Computed values

Compound; System; Functional; Remark; Result
aqueous-phase deprotonation [Zr(H3SiO4)(OH)(H2O)6]²⁺ → [Zr(H3SiO4)(OH)2(H2O)3]⁺ + H⁺ + 2 H2O; ligand, in any protonation state: silicate; ωB97M-V/SMD//B3LYP-D4 with no outer waters and a literature proton hydration energy; "this method missed its lab check; the method's mean absolute error on like measurements is 4.1 log units"; "acid ionization constant (pK_a) at 25 °C -6.3; standard-state reaction Gibbs free energy (25 °C) -35.9 kJ/mol"
the aqueous equilibrium [Fe(C3H3O4)(H2O)5]⁺ ⇌ [Fe(C3H2O4)(H2O)4] + H2O + H⁺; ligand, in any protonation state: malonate; r2SCAN-D4/SMD//B3LYP-D4 with no outer waters and a literature proton hydration energy; "the same calculation in ωB97M-V/SMD missed its lab check; the method's mean absolute error on like measurements is 4.0 log units"; acid ionization constant (pK_a) at 25 °C 1.8
reaction [Cd(C5H7O2)(H2O)5]⁺ ⇌ [Cd(C5H7O2)(OH)(H2O)2] + 2 H2O + H⁺ in aqueous solution; ligand, in any protonation state: acetylacetonate; LC-ωPBE-D3(BJ)/SMD//B3LYP-D4 with no outer waters and a literature proton hydration energy; "the same calculation in ωB97M-V/SMD missed its lab check; the method's mean absolute error on like measurements is 4.1 log units"; acid ionization constant (pK_a) at 25 °C 7.7
the aqueous equilibrium [WO2(C2H4NO2)(C2H5NO2)(OH)] ⇌ [WO3(C2H4NO2)(C2H5NO2)]⁻ + H⁺; ligand, in any protonation state: glycinate; ωB97M-V/C-PCM//B3LYP-D4 with no outer waters and a literature proton hydration energy; the same calculation in ωB97M-V/SMD missed its lab check; acid ionization constant (pK_a) at 25 °C 5.3
the aqueous equilibrium [Pb(C6H5N3)(H2O)4]²⁺ + H2O ⇌ [Pb(C6H4N3)(H2O)5]⁺ + H⁺; ligand, in any protonation state: benzotriazole; ωB97M-V/C-PCM//B3LYP-D4 with no outer waters and a literature proton hydration energy; the same calculation in ωB97M-V/SMD missed its lab check; acid ionization constant (pK_a) at 25 °C -0.7
the aqueous equilibrium [TeO2(OH)]⁻ ⇌ [TeO3]²⁻ + H⁺; -; ωB97M-V/SMD//B3LYP-D4 with no outer waters and a literature proton hydration energy; "this method missed its lab check; the method's mean absolute error on like measurements is 4.1 log units"; "acid ionization constant (pK_a) at 25 °C 17.0; standard-state reaction Gibbs free energy (25 °C) 97.2 kJ/mol"
formation of neutral [Ca(SO4)(H2O)7] and H⁺ from the [Ca(HSO4)(H2O)7]⁺ cation in water; ligand, in any protonation state: sulfate; LC-ωPBE-D3(BJ)/SMD//B3LYP-D4 with no outer waters and a literature proton hydration energy; "the same calculation in ωB97M-V/SMD missed its lab check; the method's mean absolute error on like measurements is 4.1 log units"; acid ionization constant (pK_a) at 25 °C 3.0
the aqueous equilibrium [Hg(C2H7NO)(H2O)3]²⁺ ⇌ [Hg(C2H7NO)(OH)]⁺ + 2 H2O + H⁺; ligand, in any protonation state: ethanolamine; ωB97M-V/C-PCM//B3LYP-D4 with no outer waters and a literature proton hydration energy; the same calculation in ωB97M-V/SMD missed its lab check; acid ionization constant (pK_a) at 25 °C -6.1
H⁺ release in aqueous medium ([Sb(C6H6O7)(OH)] + H2O ⇄ [Sb(C6H4O7)(H2O)2]⁻ + H⁺); ligand, in any protonation state: citrate; LC-ωPBE-D3(BJ)/SMD//B3LYP-D4 with no outer waters and a literature proton hydration energy; "the same calculation in ωB97M-V/SMD missed its lab check; the method's mean absolute error on like measurements is 4.1 log units"; acid ionization constant (pK_a) at 25 °C 8.4
reaction [Cd(C2H3O2)(H2O)6]⁺ ⇌ [Cd(C2H3O2)(OH)(H2O)3] + 2 H2O + H⁺ in aqueous solution; ligand, in any protonation state: acetate; ωB97M-V/SMD//B3LYP-D4 with no outer waters and a literature proton hydration energy; "this method missed its lab check; the method's mean absolute error on like measurements is 4.1 log units"; "acid ionization constant (pK_a) at 25 °C 6.9; standard-state reaction Gibbs free energy (25 °C) 39.4 kJ/mol"
reaction [Ce(C2H3O2)2(H2O)6]⁺ ⇌ [Ce(C2H3O2)2(OH)(H2O)3] + 2 H2O + H⁺ in aqueous solution; ligand, in any protonation state: acetate; PBE0-D3(BJ)/SMD//B3LYP-D4 with no outer waters and a literature proton hydration energy; "the same calculation in ωB97M-V/SMD missed its lab check; the method's mean absolute error on like measurements is 4.1 log units"; acid ionization constant (pK_a) at 25 °C 11.2